Computed values

At the r2SCAN level, an interstitial Cl atom (Clᵢ) in monoclinic Al₇ScN₈ (Cm, No. 8) (chemically ordered alloy) (remark: the guest may have taken a host atom's site; this charge state isn't settled) shows a net atomic charge of Cl from Bader analysis, defect charge state +3 of -0.96 e. According to r2SCAN+rVV10, an α-In₂Se₃-structured Ga₂S₃ single layer (at +2% biaxial strain, uniform polarization reversal at fixed lattice, starting with the fourfold metal below and sixfold above, s is the path length over all atoms) (remark: not checked against measurements) has a height of the middle anion above the metals' mean at s = 2.14 Å of 0.00 Å. According to r2SCAN, non-defect O atom near the interface of a-In₃GaZn₂O₈ with an a-Al₂O₃ overlayer (2.3 Å into the amorphous In3GaZn2O8 from interface 1, total charge +1, reaction: O-H → H on another O, sought towards the channel's middle) (remark: one path at one site in one model; the reactants have a lower arrangement; not checked against measurements) has an activation energy of the forward reaction of 0.09 eV and a reaction energy of -0.90 eV. According to rev-vdW-DF2, the cyclic surface species cyclo[C(CH)CCHCHCH] on the mixed aluminum/scandium-terminated Al₃Sc(111) face has a d_min(C–Al), adsorbate C to surface Al of 2.04 Å, a d_min(C–Sc), adsorbate C to surface Sc of 2.25 Å, a d_min(H–Sc), adsorbate H to surface Sc of 2.22 Å and a largest C-C bond length inside the adsorbate of 1.48 Å.